Calculated properties

Calculations on Ta₀.₇₈Si₀.₂₂O₂.₃₉ glass with r2SCAN+rVV10 (remark: a learned potential made the glass) yield a harmonic heat capacity (500 K) of 0.391 J/(g K) and a harmonic heat capacity (600 K) of 0.408 J/(g K).
Calculations on Ge₀.₂₇Se₀.₂₆Si₀.₂₄Te₀.₂₃ glass with r2SCAN+rVV10 (remark: a learned potential made the glass) yield a harmonic heat capacity (500 K) of 0.317 J/(g K) and a harmonic heat capacity (600 K) of 0.320 J/(g K).
With r2SCAN+rVV10, we obtain for Zr₀.₇₆Y₀.₂₄O₁.₈₈ glass (remark: a learned potential made the glass) a harmonic heat capacity (500 K) of 0.536 J/(g K) and a harmonic heat capacity (600 K) of 0.552 J/(g K).
Calculations on non-crystalline Ti₀.₃₉Al₀.₃W₀.₂₅Ta₀.₀₆ with r2SCAN (remark: a learned potential made the glass; some cells are partly ordered) yield a harmonic heat capacity (500 K) of 0.288 J/(g K) and a harmonic heat capacity (600 K) of 0.291 J/(g K).
Calculations on Zr₀.₆₄Ta₀.₃₆O₂.₁₈ glass with r2SCAN+rVV10 (remark: a learned potential made the glass) yield a harmonic heat capacity (100 K) of 0.150 J/(g K), a harmonic heat capacity (150 K) of 0.231 J/(g K), a harmonic heat capacity (200 K) of 0.294 J/(g K), a harmonic heat capacity (250 K) of 0.341 J/(g K), a harmonic heat capacity (300 K) of 0.376 J/(g K) and a harmonic heat capacity (400 K) of 0.420 J/(g K).
Calculations on Te₀.₄₂Ge₀.₂₄Se₀.₂₄As₀.₁ glass with r2SCAN+rVV10 (remark: a learned potential made the glass) yield a harmonic heat capacity (100 K) of 0.190 J/(g K), a harmonic heat capacity (150 K) of 0.220 J/(g K), a harmonic heat capacity (200 K) of 0.234 J/(g K), a harmonic heat capacity (250 K) of 0.241 J/(g K), a harmonic heat capacity (300 K) of 0.246 J/(g K) and a harmonic heat capacity (400 K) of 0.250 J/(g K).
Calculations on amorphous Co73Nb14Fe13 with r2SCAN (remark: a learned potential made the glass) yield a harmonic heat capacity (500 K) of 0.383 J/(g K) and a harmonic heat capacity (600 K) of 0.386 J/(g K).
With r2SCAN+rVV10, we obtain for silicon-nitrogen-hydrogen glass (67 at.% Si, 17 at.% N and 16 at.% H, density 2.361 g/cm³) (remark: a learned potential made the glass) a harmonic heat capacity (100 K) of 0.271 J/(g K), a harmonic heat capacity (150 K) of 0.440 J/(g K), a harmonic heat capacity (200 K) of 0.578 J/(g K), a harmonic heat capacity (250 K) of 0.685 J/(g K), a harmonic heat capacity (300 K) of 0.766 J/(g K) and a harmonic heat capacity (400 K) of 0.879 J/(g K).
Calculations on non-crystalline Fe₀.₈₉Hf₀.₁₁ with r2SCAN (remark: a learned potential made the glass; some cells are partly ordered) yield a harmonic heat capacity (500 K) of 0.350 J/(g K) and a harmonic heat capacity (600 K) of 0.353 J/(g K).
Calculations on aluminum silicon oxynitride glass (Si/(Al+Si) = 0.3, N/(N+O) = 0.32) with r2SCAN+rVV10 (remark: a learned potential made the glass) yield a harmonic heat capacity (100 K) of 0.207 J/(g K), a harmonic heat capacity (150 K) of 0.374 J/(g K), a harmonic heat capacity (200 K) of 0.525 J/(g K), a harmonic heat capacity (250 K) of 0.653 J/(g K), a harmonic heat capacity (300 K) of 0.756 J/(g K) and a harmonic heat capacity (400 K) of 0.903 J/(g K).
With r2SCAN+rVV10, we obtain for silicon lanthanum boron oxynitride glass (La/(Si+La+B) = 0.16, B/(Si+La+B) = 0.06, N/(N+O) = 0.44) (remark: a learned potential made the glass) a harmonic heat capacity (500 K) of 0.740 J/(g K) and a harmonic heat capacity (600 K) of 0.788 J/(g K).
With r2SCAN+rVV10, we obtain for Hf₀.₇₄Ti₀.₂₆O₂ glass (remark: a learned potential made the glass) a harmonic heat capacity (500 K) of 0.377 J/(g K) and a harmonic heat capacity (600 K) of 0.390 J/(g K).
With r2SCAN, we obtain for amorphous Fe69Cr21Nb10 (remark: a learned potential made the glass; some cells are partly ordered) a harmonic heat capacity (500 K) of 0.413 J/(g K) and a harmonic heat capacity (600 K) of 0.417 J/(g K).
With r2SCAN, we obtain for non-crystalline Zr₀.₅₂₅Cu₀.₁₇₉Ni₀.₁₄₆Al₀.₁Ti₀.₀₅ (remark: a learned potential made the glass) a harmonic heat capacity (500 K) of 0.335 J/(g K) and a harmonic heat capacity (600 K) of 0.337 J/(g K).
With r2SCAN, we obtain for amorphous Ga75Fe18.8Co6.2 (remark: a learned potential made the glass) a harmonic heat capacity (100 K) of 0.249 J/(g K), a harmonic heat capacity (150 K) of 0.304 J/(g K), a harmonic heat capacity (200 K) of 0.331 J/(g K), a harmonic heat capacity (250 K) of 0.346 J/(g K), a harmonic heat capacity (300 K) of 0.354 J/(g K) and a harmonic heat capacity (400 K) of 0.363 J/(g K).
Calculations on zirconium hafnium oxide glass (Hf/(Zr+Hf) = 0.39) with r2SCAN+rVV10 (remark: a learned potential made the glass) yield a harmonic heat capacity (100 K) of 0.143 J/(g K), a harmonic heat capacity (150 K) of 0.221 J/(g K), a harmonic heat capacity (200 K) of 0.282 J/(g K), a harmonic heat capacity (250 K) of 0.328 J/(g K), a harmonic heat capacity (300 K) of 0.361 J/(g K) and a harmonic heat capacity (400 K) of 0.402 J/(g K).